AuRhSb$_4$ (P2$_1$/c)
functional: r2SCAN meta-GGA
permittivity at 633 nm (ε1): 5.1
permittivity at 633 nm (ε2): 39

W3Te4 (R-3)
functional: r2SCAN+rVV10
wavelength (dip in reflectance): 470 nm
reflectance (dip in reflectance): 33 %

AgCaIn$_3$ (P2$_1$/m)
functional: r2SCAN meta-GGA
unscreened plasma energy of free electrons: 4.77 eV
least unscreened plasma energy over polarisations: 3.26 eV
lowest plasmon: 11.04 eV
plasmonic quality −ε1/ε2 at 633 nm: 0.44
sunlight absorbed by an opaque piece: 31 %
daylight through a 10 nm film: 17 %

CrGaO$_6$Te (P4$_2$nm)
functional: r2SCAN+U
mean Bader charge (Ga): 2.07 e
mean Bader charge (Cr): 1.94 e
mean Bader charge (Te): 3.47 e
mean Bader charge (O): -1.25 e